First-principles data

B2GP-PLYP-D3(BJ)//ωB97X-D3(BJ) run on gas-phase dissociation BMeBr2 → BMeBr + Br (remark: not checked against measurements) finished: bond dissociation energy at 0 K = 4.34 eV